Computed values

w-aluminium nitride, sulfur atom occupying a nitrogen lattice site neighboring a nitrogen vacancy defect (SN–VN), charge -1, spin 1/2, about C1 symmetry, nucleus: S with 4 Al at 2.21 to 2.33 Å, part of the defect, 3.46 Å from the atom with the most spin
functional: HSE06
remark: the isotropic part lacks core polarization
principal ³³S hyperfine value (smallest in size): 2.55 MHz
principal ³³S hyperfine value (middle in size): 2.73 MHz
principal ³³S hyperfine value (largest in size): 3.11 MHz

zinc-blende gallium monoarsenide, oxygen atom occupying an arsenic lattice site neighboring a sulfur atom occupying an arsenic lattice site (OAs–SAs), charge +1, spin 1/2, about Cs symmetry, nucleus: S with 4 Ga at 2.44 to 2.50 Å, part of the defect, 2.5 Å from the atom with the most spin
functional: HSE06
remark: this charge is never the stable one; the isotropic part lacks core polarization
principal ³³S hyperfine value (smallest in size): 20.6 MHz
principal ³³S hyperfine value (middle in size): 21.1 MHz
principal ³³S hyperfine value (largest in size): 35.4 MHz

C (space group Fd-3m), Ge on C's site next to S on C's site, charge -1, spin 1/2, about Cs symmetry, nucleus: S with 3 C at 1.71 to 1.97 Å and 1 Ge at 1.98 Å, part of the defect, 1.97 Å from the atom with the most spin
functional: HSE06
remark: the isotropic part lacks core polarization
principal ³³S hyperfine value (smallest in size): 93.6 MHz
principal ³³S hyperfine value (middle in size): 93.7 MHz
principal ³³S hyperfine value (largest in size): 175 MHz

zinc-blende InP (space group F-43m), S on P's site next to a vacancy of In, charge 0, spin 1, about Cs symmetry, nucleus: S with 3 In at 2.54 to 2.55 Å, part of the defect, 4.33 Å from the atom with the most spin
functional: HSE06
remark: the ground state is unsure; the isotropic part lacks core polarization
principal ³³S hyperfine value (smallest in size): 0.23 MHz
principal ³³S hyperfine value (middle in size): 0.47 MHz
principal ³³S hyperfine value (largest in size): 1.25 MHz